With LDA, we obtain for TlGaBi2 [P4/mmm, No. 123] (+2% biaxial strain in the (001) plane, other dimensions held) (remark: doubtful) a density of states within about 0.2 eV of the Fermi energy of 0.444 states/eV per atom and a mean carrier speed at the Fermi energy of 6.444 10⁵ m/s.
Calculations on antifluorite Rh2P with PBE+SOC yield a density of states within about 0.2 eV of the Fermi energy of 0.330 states/eV per atom and a mean carrier speed at the Fermi energy of 8.232 10⁵ m/s.